Simulation summary

| Compound | System | Theory | Remark | Result |
|---|---|---|---|---|
| amorphous phase of In-Ga-Zn-O with 1:4:1 cation stoichiometry | O atom (bonded to 3 Ga; 3.56 Å from the defect) at interstitial H (charge -1; as a hydroxyl; nearest metals Ga at 2.3 Å, Ga at 2.5 Å, Ga at 2.5 Å, Ga at 2.6 Å and Ga at 2.7 Å) | HSE06 on r²SCAN geometries | such values missed their lab check; a learned potential made the glass; it may ionize in a larger cell; metals trap two of the electrons, and in HSE06 such forms are almost never as stable as charge +1 | quadrupole coupling C_Q of ¹⁷O 6.09 MHz |
| amorphous ternary oxide containing gallium and zinc in a mole ratio of 1 to 2 | O atom (bonded to 1 Ga and 2 Zn; 2.95 Å from the defect) at interstitial H (charge -1; as H on metal; nearest metals Ga at 1.7 Å, Zn at 1.7 Å, Ga at 2.6 Å, Zn at 2.9 Å and Zn at 3.3 Å) | r2SCAN | such values missed their lab check; a learned potential made the glass; usually not the lowest form at this charge | quadrupole coupling C_Q of ¹⁷O 2.59 MHz; field-gradient asymmetry η 0.52 |
| amorphous In-Ga-Zn oxide (In:Ga:Zn = 2:1:3) | O atom (bonded to 2 In and 1 Ga at 1.83 to 2.13 Å), defect-free, quenched sample 3 | HSE06 on r²SCAN geometries | such values missed their lab check; a learned potential made the glass | quadrupole coupling C_Q of ¹⁷O 5.80 MHz |
| amorphous phase of In-Ga-Zn-O with 2:3:1 cation stoichiometry | O atom (bonded to 3 Ga; 2.24 Å from the defect) at an O vacancy holding one H (charge +1; as H on metal; the missing O was bonded to 1 In and 2 Ga; nearest metals Ga at 1.6 Å, In at 2.5 Å, Ga at 2.8 Å, Ga at 2.8 Å and In at 3.2 Å) | r2SCAN | such values missed their lab check; a learned potential made the glass; includes a lasting rearrangement of the glass | quadrupole coupling C_Q of ¹⁷O 5.17 MHz; field-gradient asymmetry η 0.79 |